Zr2TaNbGe2 (space group Immm) (-3% equibiaxial strain in (001)) was studied in r2SCAN, where its wavenumber of the lowest-lying optical phonon at the Brillouin zone centre (negative if imaginary) equals 125.8 cm^-1. In4AlSb5 (space group R3m) was studied in r2SCAN, where its wavenumber of the lowest-lying optical phonon at the Brillouin zone centre (negative if imaginary) equals 27.05 cm^-1. Cs2Rb2BeAsP (space group R3m) (+1.5% equibiaxial strain in (0001)) was studied in r²SCAN+D3(BJ)-ATM, where its wavenumber of the lowest-lying optical phonon at the Brillouin zone centre (negative if imaginary) equals 30.22 cm^-1, its mean electronic dielectric constant ε_∞ equals 4.354 and its long-wavelength index of refraction (isotropic average) equals 2.087. Within PET-OMat-S (machine-learned potential), ZrTiSi (space group I4/mmm) ((001)-plane biaxial strain: +2.4%, cell clamped out of plane) is found to have a wavenumber of the lowest-lying optical phonon at the Brillouin zone centre (negative if imaginary) of 126.7 cm^-1. Within MACE-MPA-0 (machine-learned potential), Ca3ZnO4 (space group Cmmm) is found to have a wavenumber of the lowest-lying optical phonon at the Brillouin zone centre (negative if imaginary) of -60.06 cm^-1. Within PBE0-1/3, Cd3ZnTe4 (space group Amm2) (under uniaxial strain of +1.5% in the [100] direction) is found to have a wavenumber of the lowest-lying optical phonon at the Brillouin zone centre (negative if imaginary) of 32.88 cm^-1. ScZr2N3 (space group P-3m1) was studied in PBEsol, where its wavenumber of the lowest-lying optical phonon at the Brillouin zone centre (negative if imaginary) equals 150.6 cm^-1. Cd5S2SeTe2 (space group R3m) was studied in PET-OMat-S (machine-learned potential), where its wavenumber of the lowest-lying optical phonon at the Brillouin zone centre (negative if imaginary) equals 23.48 cm^-1, its κ_l,avg (300 K) equals 2.438 W/(m K), its 300 K lattice thermal conductivity (LTC) transverse to the c axis equals 2.677 W/(m K) and its isotropic average of the lattice thermal conductivity tensor at room temperature in the absence of isotopic disorder equals 2.462 W/(m K). Within r2SCAN, BaSiO3 (space group R-3m) (+2.4% biaxial strain in the (11-20) plane, other dimensions held) is found to have a wavenumber of the lowest-lying optical phonon at the Brillouin zone centre (negative if imaginary) of -222.5 cm^-1, a mean electronic dielectric constant ε_∞ of 3.652 and a long-wavelength index of refraction (isotropic average) of 1.911. Measurements on unstrained BaSiO3 (P212121) find a refractive index of 1.67. Within SevenNet-0 (machine-learned potential), KRhF6 (space group R-3) is found to have a wavenumber of the lowest-lying optical phonon at the Brillouin zone centre (negative if imaginary) of 36.12 cm^-1. Within HSE06, In4P3Sb (space group R3m) is found to have a wavenumber of the lowest-lying optical phonon at the Brillouin zone centre (negative if imaginary) of 34.85 cm^-1. CaSbO2Cl (space group P21/m) (+1% biaxial strain in the (001) plane) was studied in r2SCAN, where its wavenumber of the lowest-lying optical phonon at the Brillouin zone centre (negative if imaginary) equals 85.50 cm^-1, its mean electronic dielectric constant ε_∞ equals 3.623 and its long-wavelength index of refraction (isotropic average) equals 1.903.